First-principles data

When the V_Br^0 defect (site 1 of 2) in rhombohedral NaSr2InBr6 in R3 (30-atom cell) is calculated with MS2, the net μ_spin per cell is 1 Bohr magnetons and the largest local spin magnetic moment μ_spin is 0.174 Bohr magnetons.
We ran r²SCAN+rVV10 on tetragonal Cu2CrS4 in I-42m and found that its mean atomic volume is 19.3 A^3/atom.
When the Ag_Zr^0 defect in cubic ScZrIrAg in F-43m (32-atom cell) is calculated with mBEEF, the D(E) averaged from about 0.4 eV below to about 0.4 eV above EF is 0.634 states/eV per atom.
We ran HISS+SOC on monoclinic CaMg5Se6 in C2/m and found that its calculated band gap is 3.38 eV.
We ran r²SCAN-L on tetragonal La6SnBi in P4/mmm and found that its D(E) averaged from about 0.4 eV below to about 0.4 eV above EF is 1.266 states/eV per atom.
We ran GGA-PBEsol on TiMo2Si3Ge3 in C2 and found that its mean atomic volume is 14.2 A^3/atom.
We ran GGA-PBEsol on the Zr_Nb defect in cubic Nb3Mo5 in Im-3m (1 in 12) and found that its D(E) averaged from about 0.4 eV below to about 0.4 eV above EF is 0.580 states/eV per atom.
When Na substituting for Zr (8-fold site) in Zr3GeO8 in I-42m (1 in 6) is calculated with PBEsol+SOC, the net μ_spin per cell is 2.999 Bohr magnetons, the largest local spin magnetic moment μ_spin is 0.466 Bohr magnetons and the maximum on-site orbital magnetic moment (absolute value) is 0.003 Bohr magnetons.
When the tetragonal YPt2Cu (100) surface in I4/mmm (10.2 Å film) is calculated with MACE-MPA-0 (machine-learned potential), the specific surface energy is 1.32 J m-2.
We ran HSE on the monoclinic CaZnP (110) surface in C2/m (3.7 Å film) and found that its EA is 3.09 eV.
We ran SevenNet-l3i5 (machine-learned potential) on the Zn_Si defect (site 1 of 3) in orthorhombic BaSi2 (1 in 32) and found that its substitutional energy is 0.76 eV.
When the Hf_Nb defect in cubic NbCo4Ni in F-43m (1 in 4) is calculated with HSE (remark: doubtful: it includes the strain energy of another functional's geometry), the substitutional energy is -1.08 eV.
When monoclinic PdPtNi3GeSi3 in Pm is calculated with PET-OMat-S (machine-learned potential), the B0 is 159 GPa.
When a (001) film of CrAl12 (about 8 Å thick, with Si for the outermost Al) is calculated with r²SCAN, the electron work function is 4.40 eV.
We ran r²SCAN+D4 on the V_Br^0 defect in trigonal CsSrBiBr6 in P312 (27-atom cell, from the pure elements) and found that its formation enthalpy is 2.92 eV.
We ran HSE12s on Au substituting for Ag (next to 6 Ag and 6 Co) in Co5Ag3 in P1 (1 in 12) (remark: doubtful: the cells may be in different spin or electronic states, so their differences needn't come from the stated change) and found that its D(E) averaged from about 0.4 eV below to about 0.4 eV above EF is 0.229 states/eV per atom, its spin polarisation near the Fermi level is -11.99 %, its net μ_spin per cell is 43.5 Bohr magnetons and its largest local spin magnetic moment μ_spin is 2.487 Bohr magnetons.
We ran r²SCAN+SOC on the tetragonal La3Si2C2 (100) surface in I4/mmm (5.7 Å film) and found that its electron work function is 3.24 eV.
When stannite Cu2HgGeTe4 in I-42m is calculated with r²SCAN+rVV10, the mean atomic volume is 28.2 A^3/atom.
We ran r²SCAN on the (101) surface of IrNiCu4 in P4/mmm (10.1 Å film) and found that its calculated band gap is 0.00 eV.
We ran HSE12s on tetragonal Sc2HfZr3Zn6 in I4mm and found that its calculated band gap is 0.00 eV.
When the Sc_Ca defect in rhombohedral Sr3Ca3SnS8 in R-3m (1 in 6) is calculated with rev-vdW-DF2, the calculated largest eigenvalue gap in the neighborhood of the Fermi level is 0.600 eV and the calculated energy of the lowest unoccupied state relative to the highest occupied state is 0.000 eV.
We ran HSE on orthorhombic KRbCo4Se4 in Cmmm and found that its net magnetization is 1.00 μB/atom.
We ran rVV10 on rhombohedral Ta2W2O11 in R-3m and found that its mean atomic volume is 15.9 A^3/atom.
When orthorhombic Nb2VIr5 in Amm2 is calculated with GGA-PBEsol, the net magnetization is 0.08 μB/atom.
When the V_Co^0 defect in hexagonal Ti5Co in P6_3/mmc (36-atom cell, Ti-rich) is calculated with MACE-MPA-0 (machine-learned potential) (remark: doubtful), the formation enthalpy is 0.87 eV.
We ran DFT-LDA on the (110) surface of Au4Ag3Sn2 in C2/m (7.7 Å film) and found that its D(E) averaged from about 0.2 eV below to about 0.2 eV above EF is 0.347 states/eV per atom.
When AlGa3Sn4Te4 in Pm is calculated with r²SCAN+D3(BJ), the B0 is 27 GPa.
We ran r²SCAN+SOC on the tetragonal Zn2GeTe4 (101) surface in I-42m (21.3 Å film) (remark: doubtful: it includes the strain energy of another functional's geometry) and found that its specific surface energy is 0.26 J m-2.
We ran MACE-MPA-0 (machine-learned potential) on Ag substituting for Zn (site 3 of 3) in Ti2Zn5Sn in Pbam (1 in 20) and found that its substitutional energy is 0.49 eV.
When the Cr_Cu defect in stannite Cu2ZnGeS4 in I-42m (1 in 10) is calculated with r²SCAN+rVV10, the net μ_spin per cell is 5 Bohr magnetons and the largest local spin magnetic moment μ_spin is 3.742 Bohr magnetons.
When orthorhombic Sr2SnP2 in Cmc2_1 is calculated with DFT-LDA, the harmonic average of the effective mass of holes over crystal directions is 0.292 mₑ.
When tetragonal IrIn3 in P4_2/mnm is calculated with DFT-LDA, the D(E) averaged from about 0.4 eV below to about 0.4 eV above EF is 0.336 states/eV per atom.